Calculated properties

Within r2SCAN, CsRb2NbSe3Te (Cm) (remark: doubtful: the cell and its end members may not have kept one structure) is found to have a mixing energy relative to Rb3NbSe3Te and Cs3NbSe3Te in the R3m structure of -2.491 meV per atom.